Simulation summary

| formula | symmetry | case | method | remark | result | lab value |
|---|---|---|---|---|---|---|
| monoclinic InSbSe | Pm, No. 6 | selenium vacancy defect (Vac_Se), Wyckoff position 1b at (0.08, 0.5, 0.81) | r2SCAN+rVV10 with HSE06 band edges | - | ZPL (h⁺ capture at q = -1) 1.14 eV; lattice reorganization energy λ (h⁺ capture, initial q = -1) 0.15 eV; average vibrational quantum for hole capture by a center of charge -1 15 meV; lower-bound estimate of the Huang–Rhys parameter S for hole trapping in charge state -1 9.9; crossing-point barrier for nonradiative multiphonon hole capture by the center in charge state -1 1.59 eV; emission peak energy for radiative hole capture in charge state -1 0.98 eV | - |
| (110) orthorhombic IrSn4 surface | Ccce, No. 68 | top layer Sn, then Sn and Ir | DFT-r2SCAN | - | displacement of surface tin atoms away from the middle of the slab -0.17 Å | - |
| SiO2 | Cc | (110) surface, ending in O over SiO, from the bulk band edges | DFT-HSE06 | - | ionization potential 10.8 eV | SiO2 (amorphous): ionisation energy 9.4 eV |
| (0001) trigonal LaScCu2Si2 surface | P-3m1, No. 164 | top layer half a plane of La, then Si | DFT-r2SCAN | - | mean tensile surface stress (τ11 + τ22)/2 1.4 N/m | - |
| diamond (C) | - | substitutional bromine impurity (Br_C) | DFT-HSE06 | - | ZPL (h⁺ capture at q = 0) 3.05 eV; lattice reorganization energy λ (h⁺ capture, initial q = 0) 0.61 eV; average vibrational quantum for hole capture by a center of charge 0 77 meV; lower-bound estimate of the Huang–Rhys parameter S for hole trapping in charge state 0 8.0; crossing-point barrier for nonradiative multiphonon hole capture by the center in charge state 0 2.44 eV; emission peak energy for radiative hole capture in charge state 0 2.44 eV | - |
| MgO | - | Cl migration by the vacancy mechanism, rock-salt, on O's site, paired with a vacancy of O, charge +1 | DFT-HSE06 | At the highest saddle the closed shell isn't the lowest electronic state; this method missed its lab check | 3D migration barrier 4.83 eV | - |
| (110) tetragonal ordered Sr1.5Ca0.5MnO4 surface | P4mm, No. 99 | top layer half a plane of O, then Sr3CaMn2O4, from the bulk band edges | DFT-HSE06 | - | ionization potential 6.6 eV | - |
| orthorhombic LaScO3 | Pnma, No. 62 | lanthanum vacancy hopping, ion charge: 3, path: the easiest that leads in all three directions | r2SCAN on a learned potential's paths | - | energy barrier for 3D migration 3.45 eV | - |
| (10-1) monoclinic Cr(SO4)F surface | C2/c, No. 15 | top layer O, then CrSO2F, from the bulk band edges | r2SCAN+U | - | ionization potential 8.2 eV | - |
| (110) orthorhombic ZnVO3 surface | Cmcm, No. 63 | top layer Zn, then 3 O | r2SCAN+U | - | displacement of surface zinc atoms away from the middle of the slab -0.64 Å | - |
| BaP2O6 | P21/c | (001) surface, ending in O over P, from the bulk band edges | DFT-HSE06 | - | electron affinity χ 2.2 eV | - |
| cubic ordered ZnSe0.25S0.75 | P-43m, No. 215 | interstitial sulfur (S_i) | r2SCAN with HSE06 band edges | - | zero-phonon energy for electron capture at a centre of charge +1 2.53 eV; structural relaxation energy after a defect of charge +1 captures an electron 0.38 eV; mean phonon energy of the q → q − 1 electron-capture transition with q = +1 39 meV; HR factor S, lower limit (e⁻ capture, charge state +1) 9.8; classical nonradiative multiphonon (NMP) barrier for electron capture in charge state +1 3.05 eV; luminescence band maximum for radiative capture of an electron by the defect with charge +1 2.15 eV | - |
| BaNiS2 | P4/nmm | (001) surface, ending in S over Ba | DFT-r2SCAN | - | work function 4.0 eV | - |
| rutile SnO2 | P4_2/mnm, No. 136 | indium-zinc pair (In_Sn–Zn_Sn) | PBE0 | the host may rearrange around In_Sn–Zn_Sn(0); the host may rearrange around In_Sn–Zn_Sn(-1) | acceptor ionization energy (0/-) 1.74 eV | - |
| (02-21) rhombohedral Ca2Ti7O16 surface | R-3, No. 148 | top layer O, then 3 O and Ti, from the bulk band edges | DFT-HSE06 | - | electron affinity χ 3.5 eV | - |
| triclinic Li2W2O7 | P-1, No. 2 | nitrogen substituting for oxygen (N_O), 2i position, fractional coordinates 0.05, 0.11, 0.63 | r2SCAN with HSE06 band edges | - | acceptor ionization energy (0/-) 2.34 eV; (0/-) charge transition level below the CBM 2.77 eV | - |